- gas-phase ion-pair dissociation e⁻ + FCO → CF⁺ + O⁻ + e⁻: ωB97M-V//ωB97X-D3(BJ) (remark: not checked against measurements) minimum energy thermochemically required for the reaction at 0 K 14.49 eV
- lone Ru atom on a substrate-free pristine 1T-HfSe2 single layer, at the saddle point for penetration through the sheet: r²SCAN+rVV10 perpendicular distance from the mid-plane of the sheet 0.51 Å, Bader effective charge of Ru, positive for electron loss -0.26 e, Hirshfeld-partitioned spin magnetization on Ru 0.00 Bohr magnetons, total magnetisation 0 Bohr magnetons, nearest-neighbour Ru–Se distance 2.39 Å, nearest-neighbour Ru–Hf distance 2.49 Å
- a-InGaZnO4, O atom (neighbours In at 2.09 Å (which has 5 O), In at 2.10 Å (5 O), In at 2.14 Å (5 O); 2.63 Å from the defect) at an O vacancy (charge +2; the missing O was bonded to 2 In and 2 Zn; nearest metals Zn at 2.2 Å, In at 2.4 Å, In at 2.4 Å, Ga at 3.0 Å and Zn at 3.5 Å): LAK ΔSCF on r²SCAN geometries (remark: not checked against measurements; a learned potential made the glass; includes a lasting rearrangement of the glass; without the cell's charged background, about 0.2 eV higher per unit of positive charge) ΔEB(O 1s) with respect to the pristine-film O average -0.04 eV
- one Si atom on free-standing graphene with a divacancy, at its landing site: r²SCAN+rVV10 guest harmonic frequency ω (highest mode, sheet held rigid) 384 cm⁻¹, guest harmonic frequency ω (mode 2 in descending order, sheet held rigid) 189 cm⁻¹, 3rd highest harmonic vibrational frequency of the guest (sheet fixed) 186 cm⁻¹